Simulation summary

## cubic copper in Fm-3m, B interstitial, most favorable position, B 6-fold coordinated by Cu
r2SCAN results
remark: rough, from a coarse k-mesh
trace of the relaxation volume tensor: 10.2 Å3

## Cl_O defect in a-In-Ga-Zn-O with a cation ratio of In:Ga:Zn = 2:3:1, O site, d(Ga–O) = 1.84, 1.85 Å and d(In–O) = 2.16 Å in the defect-free cell
HSE06 results
remark: a learned potential made the glass; not checked against measurements; one site in one model; the ion has left its site, so it's more like an interstitial near a neutral vacancy
Ec − ε(1+/1-): -0.35 eV

## hydroxylated α-cristobalite SiO2(101) with 4.9 single silanols per nm², reaction Al-O-H* + Hf(NMe2)4 → Al-O-Hf(NMe2)3* + HNMe2 (next cycle's ligand exchange; following O-H* + AlMe3 → O-AlMe2* + CH4 and then O-AlMe2* + H2O → O-AlMe(OH)* + CH4 and then O-AlMe(OH)* + H2O → O-Al(OH)2* + CH4; the grafted Al is bonded to one O and one OH of the surface), 1.63 nm² supercell
ωB97M-V//r2SCAN+rVV10 results
remark: not checked against measurements
adsorption energy prior to reaction, negative for binding: -2.15 eV
reaction energy from separated reactants to separated products, best site found: -1.72 eV

## W (110), bare, reaction Zr(NMe2)4 → Zr(NMe2)3* + NMe2* (Zr(NMe2)4 = tetrakis(dimethylamido)zirconium) at a full inhibitor layer of (dimethylamino)trimethylsilane (bound by SiMe3(NMe2) → SiC5H14N* + ½ H2; 2.0 per nm²), 10 Pa gas pressure, 1.48 nm² cell
transition-state theory on r2SCAN+rVV10 results
remark: not checked against measurements; other bonds change too; the inhibitors move aside, over an unknown barrier; the product can fall back, so it assumes a further step that takes 1 s; with estimated vibrations
base-10 logarithm of the per-site net rate in s⁻¹ at 150 °C, assuming no competing reactions: -18.3
base-10 logarithm of the per-site net rate in s⁻¹ at 250 °C, assuming no competing reactions: -18.7
base-10 logarithm of the per-site net rate in s⁻¹ at 350 °C, assuming no competing reactions: -19.0

## MoOCl4(ads) → MoOCl3(ads) + Cl(ads) on the Mo(321) surface
RPBE//rev-vdW-DF2 results
remark: this method puts whole depositions too far uphill
ΔE_rxn (species adsorbed separately): -1.75 eV

## reduced-density amorphous InGaZnO4 (ρ = 5.53 g cm⁻³), Ga atom (bonded to 4 O; 3.69 Å from the defect) at an O vacancy holding one H (charge +1; as H on metal; the missing O was bonded to 3 In and 1 Zn; nearest metals In at 1.8 Å, In at 2.5 Å, In at 2.8 Å, In at 2.9 Å and Zn at 3.0 Å)
HSE06 on r2SCAN geometries results
remark: such values missed their lab check; a learned potential made the glass
gallium-71 quadrupolar coupling C_Q: 24.3 MHz

## H interstitial in amorphous In-Ga-Zn-O (In:Ga:Zn = 2:1:2), mean across samples
HSE06 results
remark: a learned potential made the glass; the activation energy is too high, to judge by measurements
effective long-range hopping barrier with the deepest site as energy zero, charge +1: 1.35 eV

## an O vacancy near the interface of amorphous Al2O3 on amorphous SiO2, 1.2 Å into the amorphous Al2O3 from interface 1, at a site bonded to 3 Al
HSE06 results
remark: one site in one model
net spin magnetic moment in charge state +2: 0.00 Bohr magnetons
closest Al–Al distance across the vacancy at charge +2: 3.38 Å